Simulation summary

BaScAl in I4/mmm / r2SCAN (remark: doubtful: the average over energy may be far from the value at the Fermi level itself, and can even change the other way) / density of states within about 0.2 eV of the Fermi level: 0.476 states/eV per atom
Mg2PbSiPAs3 in P1 / HSE06 / computed smallest direct gap: 1.461 eV
Ti2CuAl3 in P2/m / SOGGA / density of states within about 0.4 eV of the Fermi level: 0.526 states/eV per atom
LiPr2Se3H in No. 71 / v2-sregTM / density of states within about 0.2 eV of the Fermi level: 0.634 states/eV per atom / spin polarisation near the Fermi level: 95.43 % / largest spin moment on one atom: 1.958 μB